Computed values

formula & space group & case & theory & calculated band gap [eV] \\
\hline
Ba2H2BrCl3 & Pm & - & DD-r²SCANH & 7.97 \\
tetragonal Mg$_{5}$Se$_{2}$Te$_{3}$ & I$\bar{4}$m2, no. 119 & ε_[001] = -1.6%, uniaxial & HSEsol & 2.97 \\
monoclinic AsGe$_{2}$Mg$_{2}$P$_{3}$ & C2, no. 5 & - & WC & 1.24 \\
Ga3AlPAs3 & P3m1 & +1% biaxial strain in the (0001) plane & DFT (r2SCAN) & 1.14 \\